DFT results

MgO4Zn3 in P3m1 | WC | CBM effective mass: 0.21 m0
CCo2FeSn in P4/mmm | DFT (PBE) | spin polarisation of the electronic states near the Fermi level: 4.89 % | largest atomic spin magnetic moment: 1.274 μ_B
C5GeSi6 in Cm, under biaxial strain of -1.5% in the (010) plane | PET-OMAD-S (machine-learned potential) | ΔE vs. the undeformed cell: 7.532 meV atom⁻¹ | average of the two in-plane principal stresses (tension taken as positive): -6.945 GPa
Zr3NbN4 in Cmmm | DFT (PBEsol) | a: 6.381 angstrom | b lattice parameter: 9.012 angstrom | length of lattice vector c: 3.184 angstrom | density ρ: 7.665 g cm⁻³ | average distance from each atom to its closest neighbor: 2.248 angstrom
CsCl-type AgLi | DFT (PBE) | density of electronic states g(E) within roughly 0.2 eV on either side of the Fermi level: 0.292 states/eV per atom
Zr2TiO6 in I4/mmm | SCAN (remark: doubtful: it includes the strain energy of another functional's geometry) | enthalpy of formation: -3.54 eV/atom
OSb in Pm-3m | DFT (r2SCAN) | cell volume per atom: 16.6 Å3/atom
SrAlGe in P-6m2, on the lattice of BaAlGe | DFT (PBEsol) (remark: doubtful: the smearing may have much effect on the result) | lowest zone-centre optic mode frequency (negative when imaginary): -31.21 1/cm